- freestanding HfO$_{2}$ membrane with (001) faces and 6 cation layers, derived from the monoclinic P21/c polymorph, 1 H$_{2}$O(ads) per side per cell, cell area 26 Å²: r²SCAN+rVV10 (remark: not checked against measurements) average nearest-neighbour bond length in cation plane 1 counted inwards from the surface (mean of upper and lower faces) 2.109 Å, average nearest-neighbour bond length in cation plane 2 counted inwards from the surface (mean of upper and lower faces) 2.123 Å, average nearest-neighbour bond length in cation plane 3 counted inwards from the surface (mean of upper and lower faces) 2.125 Å
- a free-standing (110) film of 6 cation layers cut from monoclinic (P21/c) ZrO2, bare: r²SCAN+rVV10 (remark: not checked against measurements) average nearest-neighbour bond length in cation plane 1 counted inwards from the surface (mean of upper and lower faces) 2.079 Å, average nearest-neighbour bond length in cation plane 2 counted inwards from the surface (mean of upper and lower faces) 2.136 Å, average nearest-neighbour bond length in cation plane 3 counted inwards from the surface (mean of upper and lower faces) 2.132 Å